{"compound": "fluorite CaF2", "system": "interstitial H atom, q = -1, Oh", "method": "r2SCAN", "interatomic distance d_H–F from the defect H, averaged over 8 adjacent F atoms [Å]": 2.500, "total spin moment m_spin [μ_B]": 0}